Q: What does DFT (r2SCAN) give for a Zn atom (neighbours O at 1.96, 2.01 and 2.06 Å; nearest metal Zn at 2.77 Å; 3.25 Å from the defect) with the most spin in its sphere at an O vacancy holding one H (charge 0; as H on metal; the missing O was bonded to 4 Zn; nearest metals Zn at 1.8 Å, Zn at 1.8 Å, Zn at 2.2 Å, Zn at 2.7 Å and Zn at 3.3 Å) in a-GaZnO (Ga:Zn = 1:5) (remark: not checked against measurements; a learned potential made the glass; it may ionize in a larger cell; the isotropic part lacks core polarization; this form is never the stable one in HSE06)?
A: The isotropic ⁶⁷Zn hyperfine coupling constant is 385 MHz, the ⁶⁷Zn HFC tensor principal value of least magnitude is 373 MHz, the principal value of A(⁶⁷Zn) with the second-largest magnitude is 377 MHz and the ⁶⁷Zn hyperfine coupling Azz (largest-magnitude principal value) is 406 MHz.

Task: estimate the HSE06 ΔSCF on r2SCAN+rVV10 geometries result for a C atom (in C2H6N; bonded to 3 H and N; one of 2 alike) of the adsorbed product of the step SiMe3(NMe2) → SiMe3* + NMe2* on bare, unpassivated (0001) surface of the α polymorph of Al2O3 (coverage 0.73 per nm²) (remark: not checked against measurements; the product may have lower forms).
Answer: binding-energy offset of the C 1s XPS peak from that of C bonded to 3 H and one N in gas-phase N-(trimethylsilyl)dimethylamine -1.89 eV

Task: estimate the LAK ΔSCF on r2SCAN geometries result for an O atom (neighbours Zn at 1.97 Å (which has 4 O), Zn at 1.98 Å (5 O), Zn at 2.07 Å (4 O), In at 2.16 Å (5 O); 2.86 Å from the defect) at an O vacancy (charge +2; the missing O was bonded to 2 In and 2 Zn; nearest metals In at 1.8 Å, Zn at 2.2 Å, Zn at 2.5 Å, In at 2.9 Å and Zn at 3.2 Å) in a-InZnO (In:Zn = 1:5) (remark: not checked against measurements; a learned potential made the glass; without the cell's charged background, about 0.2 eV higher per unit of positive charge).
Answer: O 1s core-level shift (CLS) from the mean O binding energy in the pristine film -0.24 eV

Task: estimate the PBE0-D3(BJ)//ωB97X-D3(BJ) result for the gas-phase dissociative ionization e⁻ + CH2=C=CH2 → CH2C≡CH⁺ + H + 2 e⁻ (parent molecule: allene).
Answer: Eth (thermochemical, 0 K) 12.54 eV

Task: estimate the LAK + Boltzmann transport with a constant mean free path result for tetragonal yttrium disilicide (r2SCAN structure) (remark: the same calculation in r2SCAN missed its lab check).
Answer: ordinary RH (B ∥ a, B → 0, 295 K) 0.400 ×10⁻¹⁰ m³/C, normal Hall coefficient at 295 K in a weak magnetic field parallel to c (negative for n-type conduction) -4.10 ×10⁻¹⁰ m³/C and direction-averaged ordinary low-field Hall coefficient RH at 295 K (negative for electrons) -1.10 ×10⁻¹⁰ m³/C

Q: What does B2GP-PLYP-D3(BJ)//ωB97X-D3(BJ) give for the Ru(PF3)2⁺ + PF3⁻ channel in the electron-impact ion-pair dissociation of gas-phase Ru(PF3)3 (remark: not checked against measurements; a ground state's spin is unsure)?
A: The Eth (thermochemical, 0 K) is 9.60 eV.

Task: estimate the a mean-field microkinetic model on rev-vdW-DF2 (worse than guessing on published processes) result for Mo deposition on an Mo(110) substrate by thermal ALD with sequential exposures to Mo(C6H6)2 and then (CH3)3CNH2 (doses: 10 Pa for 2 s then 100 Pa for 10 s, with 5 s purges) (remark: this model missed its lab check; the model has no sink for the precursor's carbon, so any that stays limits growth; no growth of Mo, with solid C favoured; that may be false, as this functional puts deposition too far uphill).
Answer: net per-cycle Mo growth at 300 °C 0.00 atoms/nm²

Task: estimate the transition-state theory on ωB97M-V//r2SCAN+rVV10 with a CCSD(T) cluster correction result for the etch step (*O)3Si(OH) + HF(g) + NH3(g) → (*O)2SiF(OH) + *OH + NH3(g) (HF breaking the Si-O back bond, with NH3 as the proton's relay) on amorphous SiO2 with an OH coverage of 4.1 nm⁻² (at a site where one Si atom starts bonded to O at 1.60, O at 1.63, O at 1.64, O at 1.64 Å, 1.45 nm² cell) (remark: r2SCAN+rVV10 missed its lab check on barriers; a higher saddle may lie on the way; one patch of a glass that a learned potential made; one site of one small amorphous model; the products lie above the transition state; the saddle covers only a later part of the step; the surface is metastable, as it has a lower form).
Answer: log10 of the unimolecular rate constant in s⁻¹ at 25 °C, adsorbed state to transition state -0.6, log10 of the unimolecular rate constant in s⁻¹ at 250 °C, adsorbed state to transition state 5.1 and log10 of the unimolecular rate constant in s⁻¹ at 600 °C, adsorbed state to transition state 8.1

Task: estimate the binary-encounter-Bethe (BEB) theory on Hartree-Fock orbitals with an ωB97M-V threshold result for gaseous GaH(OtBu) (name: (tert-butoxo)hydridogallium) (remark: not checked against measurements).
Answer: electron-impact ionisation rate coefficient for Maxwellian electrons at kT = 2 eV 4.3e-16 m³/s, electron-impact ionisation rate coefficient for Maxwellian electrons at kT = 3 eV 3e-15 m³/s, electron-impact ionisation rate coefficient for Maxwellian electrons at kT = 5 eV 1.9e-14 m³/s and electron-impact ionisation rate coefficient for Maxwellian electrons at kT = 10 eV 9.9e-14 m³/s

Task: estimate the LAK + Boltzmann transport with a constant mean free path result for B2 nickel monoaluminide (r2SCAN structure) (remark: the same calculation in r2SCAN missed its lab check).
Answer: apparent carrier density 1/(e·abs(⟨RH⟩)) at 295 K 9.99 ×10²² cm⁻³ and Hall mobility per nm of mean free path at 295 K 0.856 cm²/(V s)

Task: estimate the DFT (r2SCAN) result for a N-for-O substitution in hafnium zirconate [Pc] (polar orthorhombic phase, Hf and Zr in alternate (001) planes, charge +1, on the O site with 2 Hf at 2.04 to 2.13 Å and 1 Zr at 2.17 Å) (remark: such values missed their lab check).
Answer: O 1s initial-state CLS (binding-energy scale, perfect-crystal reference) of one atom at a distance of 4.8 Å from the defect centre 0.24 eV

Task: estimate the HSE06-D3(BJ)//r2SCAN+rVV10 result for the etch step (*Ge)(*GeH)2GeH + HF(g) → (*Ge)(*GeH)2GeF + H2(g) (HF replacing H) on H-terminated Ge(110) (one H per surface Ge atom) (1.36 nm² cell) (remark: its k-points omit Γ, so the gap may be too wide).
Answer: theoretical initial thin-slab band gap including surface states 2.47 eV, HOMO level of the slab before the etch step (E_vac = 0) -5.13 eV, vacuum-referenced lowest unoccupied eigenvalue of the slab prior to the step -2.66 eV, theoretical band gap of the thin slab at the transition state, including surface states 2.30 eV, theoretical thin-slab E_gap incl. surface states after reaction and desorption of any volatile product 2.47 eV and E_HOMO of the reacted slab (E_vac = 0, any gas product removed) -5.36 eV

Task: estimate the r2SCAN+rVV10 result for an Al atom (in C2H7AlN; bonded to N and C, and to 2 N of the surface) of the adsorbed product of the step N-AlEt2* + NH3 → N-AlEt(NH2)* + C2H6 (earlier: AlEt3 monomer binds at N-H and loses Et as C2H6) on AlN(10-10) with 1 ML of NH2 on Al and 1 ML of H on N (1 ML = one per top-layer atom of that element) (coverage 1.08 per nm²) (remark: the product may have lower forms).
Answer: bond length d(Al-N) 1.84 Å, bond length d(Al-C) 2.00 Å, minimum Al–N bond distance to the substrate 1.93 Å, Al-N bond length to surface (max) 1.94 Å and vertical offset Δz from the highest non-H atom of the pre-adsorption surface 0.2 Å

Q: What does PBE0-D3(BJ) on r2SCAN+rVV10 geometries give for one NH3 molecule in amorphous SiO2 with one OH group to six Si (modelled as Si36O75H6) (at one cell's bottleneck, in a ring of 11 Si and 11 O atoms, centred 2.04 Å from the nearest atom of the undisturbed glass, closest contact H to O 2.18 Å) (remark: not checked against measurements; the glass is a bond-switching model; one of the path's saddles is unconfirmed, so the barrier may be too low; a lower path may be missing)?
A: The energy barrier for permeation from the gas phase to the highest saddle point on the most favourable path through the glass is -0.12 eV and the diffusion energy barrier ΔE_diff (top of the easiest pathway through the glass, with the lowest-energy site as zero) is 0.71 eV.

Task: estimate the LC-ωPBE-D3(BJ)/SMD//B3LYP-D4 result for the aqueous cleavage of the Si-N bond of SiF2-NH in the ring SiF2NH(SiH2NH)2 (a cluster model of silicon nitride) by HF2⁻ (3 further explicit waters, etchant at 1 mol/L, associative path) (remark: this method missed its lab check; the change with temperature is unreliable; ωB97M-V's Si-N barriers are far below those from measured etch rates).
Answer: log10 of the reaction rate per bond in 1/s from the Eyring equation at 80 °C with 1 M etchant 1.3

Task: estimate the hybrid DFT (HSE06) result for H at an interstitial site complexed with a P-for-Si substitution in 4H-carborundum (on the hexagonal site of Si, net spin 0 μB at charge +2 and 1 μB at charge +1, in a metastable form at charge +2) (remark: one charge is never the lowest (negative U); the pair isn't bound at some charges; such values missed their lab check).
Answer: relaxation energy in charge state +2, from the equilibrium geometry of charge state +1 1.43 eV

Q: What does ωB97M-V//ωB97X-D3(BJ) give for the gas-phase dissociation TiMe3⁻ → TiMe2 + CH3⁻ (remark: not checked against measurements; a ground state's spin is unsure)?
A: The D(0 K) is 3.19 eV.

Task: estimate the ωB97M-V/SMD//B3LYP-D4 with no outer waters result for the [Al(C2O4)3]³⁻ anion in water (octahedral, singlet, ligand bound by 6 carboxyl O; ligand, in any protonation state: oxalate).
Answer: Al–O(carboxyl) Wiberg bond index 0.38

Task: estimate the HSE06 on r2SCAN geometries result for a Zn atom (bonded to 5 O; to 4 O without the defect; 3.75 Å from the defect) at interstitial H (charge -1; as H on metal; nearest metals In at 1.8 Å, Zn at 1.9 Å, In at 2.5 Å, In at 2.8 Å and Zn at 2.8 Å) in a-InZnO (In:Zn = 1:1) (remark: such values missed their lab check; a learned potential made the glass; usually not the lowest form at this charge).
Answer: nuclear quadrupole coupling constant C_Q of ⁶⁷Zn -14.2 MHz

Q: What does DD-RSH-CAM give for O at an interstitial site in elemental silicon?
A: The dNN(O–Si) at q = 0 is 1.60 Å.

Task: estimate the ωB97M-V/SMD//B3LYP-D4 result for the aqueous cleavage of the B-N bond of B(OH)2-NHB(NH2)2 (a cluster model of boron nitride) by water (3 further explicit waters, in pure water, associative path) (remark: this method missed its lab check).
Answer: Eel(reactant complex) − Eel(separated reactants) -37.7 kJ mol⁻¹, Eel(TS1, B-O formation) − Eel(separated reactants) 5.9 kJ mol⁻¹, electronic energy ΔE of the first intermediate (an adduct) with the separated reactants as zero 3.5 kJ mol⁻¹, ΔE(TS2, 3 H transfers) relative to separated reactants 45.7 kJ mol⁻¹, INT2 (adduct) electronic energy relative to infinitely separated reactants -44.6 kJ mol⁻¹ and electronic energy of TS3 (B-N bond cleavage) relative to the separated reactants -31.3 kJ mol⁻¹

Q: What does PBE0-D3(BJ)//ωB97X-D3(BJ) give for the gas-phase ion-pair formation e⁻ + MoMeCl3 → MoCl3⁻ + CH3⁺ + e⁻ (remark: not checked against measurements)?
A: The Eth (thermochemical, 0 K) is 9.86 eV.

Q: What does DFT (r2SCAN) give for an O atom (bonded to 1 In and 2 Zn; 3.06 Å from the defect) at an O vacancy holding two H (charge 0; as two H on metals; the missing O was bonded to 2 In and 1 Zn; nearest metals In at 2.1 Å, In at 2.5 Å, Zn at 2.5 Å, Zn at 2.6 Å and Zn at 3.7 Å) in low-density non-crystalline InGaZnO4 (mass density 4.75 g/cm³) (remark: such values missed their lab check; a learned potential made the glass)?
A: The ¹⁷O quadrupolar coupling constant C_Q is 5.34 MHz and the EFG tensor asymmetry is 0.39.

Q: What does ωB97M(2) with measured sublimation enthalpies and rev-vdW-DF2's formation energy of the solid give for the reaction CoCp(CO)2(g) + 2 SiH4(g) → CoSi2(s) + 5/2 C2H2(g) + 2 CO(g) + 4 H2(g) (remark: the same calculation in ωB97M-V missed its lab check)?
A: The ΔHr at 298 K is 5.86 eV.

Task: estimate the CCSD(T)//PBE0-D3(BJ) result for the gas-phase reaction Al(CH3)BrCl → AlCl + CH3Br (remark: the same calculation in ωB97M-V missed its lab check on main-group barriers).
Answer: ΔH‡ at 298 K for one step 420.0 kJ mol⁻¹

Task: estimate the r2SCAN + T-matrix and Boltzmann transport result for a La-for-Ga substitution in gallium monoarsenide (neutral, La relaxed off the site, 1e20 defects/cm³) (remark: this method missed its lab check; rough, as an atom is too loosely held to be harmonic).
Answer: lattice contribution to the thermal conductivity at 200 K 21.4 W/m·K, lattice contribution to the thermal conductivity at 400 K 13.6 W/m·K and lattice contribution to the thermal conductivity at 600 K 10.2 W/m·K

Task: estimate the ωB97M-V//ωB97X-D3(BJ) result for gaseous Et2S2 (name: diethyl disulfide).
Answer: energy of the optimised cation relative to the vertically ionised molecule -0.85 eV

Q: What does r2SCAN+rVV10 on r2SCAN geometries give for the recoil ejection of F from the surface of fluorinated monoclinic ZrO2(001), with 7.5 bridging F per nm² (kick along the outward normal to the F atom, which has 2 F-Zr bonds to the surface and is outermost, 1.07 nm² cell at 0 K) (remark: not checked against measurements)?
A: The E_removal (neutral F to infinite separation, unrelaxed) is 7.11 eV.

Task: estimate the RPBE on rescaled PBEsol geometries result for a suspended (111)-oriented film, 0.8 nm in thickness, of cobalt metal [Fm-3m] (4 atomic layers) (remark: this method missed its lab check on elements' work functions).
Answer: work function 4.78 eV

Q: What does rev-vdW-DF2 on r2SCAN+rVV10 geometries give for one Mo atom on free-standing pristine monolayer 1H-MoTe2 (remark: the same calculation in r2SCAN+rVV10 missed its lab check)?
A: The depth of the deepest binding site below the free-atom energy (positive if bound) is 4.56 eV and the transition-state energy for penetration relative to the free atom is -0.47 eV.

Q: What does DFT (r2SCAN) give for a Ge dangling bond (backed by two O and one Ge) with added H near the interface of GeO2 on Ge(001) (model 2) (1.2 Å into the amorphous GeO2 from interface 1) (remark: one site in one model; a lower structure may be missing; not checked against measurements)?
A: The energy required to remove the H atom to a free neutral atom at fixed defect charge 0 is 3.24 eV, the H detachment energy to a free atom (electron chemical potential at the Ge valence band top, positive if bound) is 2.93 eV, the binding energy Eb with respect to a free H atom (EF at Ge mid-gap, Eb > 0 if bound) is 3.06 eV and the E_bind (isolated H atom reference, EF = E_CBM(Ge), > 0 if bound) is 3.11 eV.

Q: What does one-shot HSE06 on r2SCAN+rVV10 orbitals and geometries give for a free-standing (001) film of 6 cation layers cut from polar orthorhombic (Pca21) ZrO2 (polar axis c, 1×2 cell, with 2 × (OH⁻ added on the positive face and H⁺ added on the negative face), doped with 1 Si for Zr per 53 Å² cell, dopants in the middle layers) (remark: not checked against measurements)?
A: The Si substitution energy referenced to α-cristobalite (taken up) and monoclinic ZrO2 (given off) is 1.388 eV per Si.